DFT results

With DFT-r2SCAN, we obtain for the lanthanum gold germanide La3Au7Ge4 [C2/m, no. 12] an elastic modulus c46 of -19.6 GPa.